1. Zr<sub>2</sub>PN [P6<sub>3</sub>/mmc, No. 194]: r²SCAN ε<sub>1</sub> at 633 nm 0.13, imaginary part of the dielectric function at 633 nm 19
2. CaRhIrGa<sub>2</sub> [P4/nmm, No. 129]: r²SCAN ε<sub>1</sub> at 633 nm -6.9, imaginary part of the dielectric function at 633 nm 24
3. Pd<sub>4</sub>Pt<sub>5</sub>Ge<sub>4</sub> [I4/m, No. 87]: r²SCAN ε<sub>1</sub> at 633 nm -1.3, imaginary part of the dielectric function at 633 nm 16
4. CaPdGe<sub>2</sub> [Immm, No. 71]: r²SCAN ε<sub>1</sub> at 633 nm -4.1, imaginary part of the dielectric function at 633 nm 17